DFT results

cubic yttrium(III) oxide, Hf-H pair (Hf_{Y}–H_{i}), charge 0, on the Y site with 6 O at 2.28 Å, atom: Y with 6 O at 2.23 to 2.43 Å and 1 H at 2.28 Å, 2.3 Å from the defect
functional: PBEsol ΔSCF on r²SCAN geometries
remark: such values missed their lab check, which had only other elements
core-level Y 3d binding-energy shift (relative to the same site in the perfect crystal): 0.03 eV
core-level Y 3d binding-energy shift (relative to the mean over Y's sites in the perfect crystal): 0.01 eV